Simulation summary

compound	symmetry	case	theory	cell volume per atom [Å3/atom]
CoNi4Si10	Immm	-1% biaxial strain in the (100) plane	GGA-PBEsol	12.7